r2SCAN+rVV10 with HSE06 band edges gives a cubic ZrO2(111)/rhombohedral KPrTe2(0001) heterostructure (remark: 4f levels left out) a VBM of ZrO2 relative to KPrTe2 of -4.80 eV and a CBM of ZrO2 relative to KPrTe2 of -1.40 eV.
r2SCAN+rVV10 gives P4/nmm PrOBr(001) on Fm-3m CrN(100) an ideal work of separation (W_sep) of 0.47 J/m^2, a shortest nearest-neighbor distance across the interface of 2.90 Å and a dipole potential step across the interface of -0.49 eV.